formula; symmetry; theory; result
CuC6H8O4·2H2O; P-1; r²SCAN+rVV10; "average Bader volume per Cu atom 10.3 Å3; average Bader volume per H atom 4.5 Å3; average Bader volume per C atom 7.0 Å3; average Bader volume per O atom 15.2 Å3"
ammonium beryllium phosphate; Pna2_1, no. 33; r²SCAN; "average Bader volume per N atom 15.4 Å3; average Bader volume per H atom 2.4 Å3; average Bader volume per Be atom 1.4 Å3; average Bader volume per P atom 2.7 Å3; average Bader volume per O atom 15.5 Å3"
Zr2Au6In; C2/m, no. 12; r²SCAN; "average Bader volume per Zr atom 13.3 Å3; average Bader volume per Au atom 21.1 Å3; average Bader volume per In atom 16.1 Å3"
Y5RuAg4; P4/mmm; r²SCAN; "average Bader volume per Y atom 16.6 Å3; average Bader volume per Ru atom 28.4 Å3; average Bader volume per Ag atom 29.5 Å3"
Ti8IrSi2; C2/m; r²SCAN; "average Bader volume per Ti atom 12.4 Å3; average Bader volume per Ir atom 28.7 Å3; average Bader volume per Si atom 23.7 Å3"
Cr4O7; P-1; r²SCAN+U; "average Bader volume per Cr atom 7.2 Å3; average Bader volume per O atom 11.2 Å3"
SrTiV2O8; C2/c, no. 15; r²SCAN; "average Bader volume per Sr atom 17.6 Å3; average Bader volume per Ti atom 6.8 Å3; average Bader volume per V atom 7.5 Å3; average Bader volume per O atom 16.3 Å3"
SrPt2In; R-3m; r²SCAN; "average Bader volume per Sr atom 19.8 Å3; average Bader volume per Pt atom 27.9 Å3; average Bader volume per In atom 20.6 Å3"
Y4AsP2; Cmcm, no. 63; r²SCAN; "average Bader volume per Y atom 17.9 Å3; average Bader volume per As atom 37.3 Å3; average Bader volume per P atom 31.8 Å3"
MgNi6In6; Immm, no. 71; r²SCAN; "average Bader volume per Mg atom 6.5 Å3; average Bader volume per Ni atom 13.9 Å3; average Bader volume per In atom 19.7 Å3"
BaErFe4O7; C2, no. 5; r²SCAN+U; "average Bader volume per Ba atom 24.0 Å3; average Bader volume per Er atom 12.7 Å3; average Bader volume per Fe atom 10.6 Å3; average Bader volume per O atom 14.0 Å3"
Sc3Bi2; P4/m, no. 83; r²SCAN+rVV10; "average Bader volume per Sc atom 14.7 Å3; average Bader volume per Bi atom 42.3 Å3"
Tl2HgPaI6; R3, no. 146; r²SCAN+rVV10; "average Bader volume per Tl atom 32.9 Å3; average Bader volume per Hg atom 46.6 Å3; average Bader volume per Pa atom 22.4 Å3; average Bader volume per I atom 52.2 Å3"
CsRb2GdF6; C2/m, no. 12; r²SCAN; "average Bader volume per Cs atom 37.0 Å3; average Bader volume per Rb atom 28.5 Å3; average Bader volume per Gd atom 14.8 Å3; average Bader volume per F atom 19.2 Å3"
Cs3Tm11Te18; C2/m; r²SCAN+rVV10; "average Bader volume per Cs atom 41.1 Å3; average Bader volume per Tm atom 16.5 Å3; average Bader volume per Te atom 46.0 Å3"
CdSb; Pbca; r²SCAN+rVV10; "average Bader volume per Cd atom 23.9 Å3; average Bader volume per Sb atom 33.7 Å3"